r2SCAN+rVV10 run on CaLa2P in R-3m finished: electron occupation of the 5d subshell per lanthanum atom = 2.3, occupied La 5d band center relative to the Fermi level = -1.64 eV, electron occupation of the 4f subshell per lanthanum atom = 0.1, occupied La 4f band center relative to the Fermi level = -1.78 eV, electron occupation of the 3p subshell per phosphorus atom = 3.6, occupied P 3p band center relative to the Fermi level = -2.65 eV
DFT (r2SCAN) run on Lu2Ti2O7 in P2_1, #4 finished: electron occupation of the 5d subshell per lutetium atom = 1.1, occupied Lu 5d band center relative to the valence band maximum = -2.80 eV, electron occupation of the 4f subshell per lutetium atom = 14, occupied Lu 4f band center relative to the valence band maximum = -1.74 eV, electron occupation of the 3d subshell per titanium atom = 2.0, occupied Ti 3d band center relative to the valence band maximum = -3.05 eV
DFT (r2SCAN) run on ScCr2B2 in I4/mmm, #139 finished: optical dielectric constant (real part, 633 nm) = 9.9, imaginary part of the dielectric function at 633 nm = 29
DFT (r2SCAN) run on Mg4Ir2In5 in P2/m, #10 finished: optical dielectric constant (real part, 633 nm) = -17, imaginary part of the dielectric function at 633 nm = 23